Simulation summary

According to r²SCAN, Mn substituting for Rh at the Σ3 (112)[1-10] symmetric tilt grain boundary in RhAl with the CsCl structure (on a Rh site at a distance of 1.4 Å from the grain boundary plane, 1 solute atom per 0.87 nm² of boundary) (remark: not checked against measurements) has a segregation energy E_seg (zero: solute substituting in bulk RhAl, negative: bound) of -0.39 eV.